Calculated properties

compound & symmetry & system & theory & calculated band-gap energy [eV] \\
\hline
Au$_2$CaBaAs$_2$ & P$\bar{3}$m1, no. 164 & - & SCAN & 0.0 \\
WV4 & I4/m & - & DFT-PBEsol & 0.0 \\
In$_3$Sr$_7$O$_2$ & Cmmm, no. 65 & -1% uniaxial strain along [100] & DFT-r2SCAN & 0.0 \\
C$_2$H$_6$N$_{10}$O$_2$ & P$\bar{1}$, no. 2 & at 4 GPa & rVV10 & 2.9 \\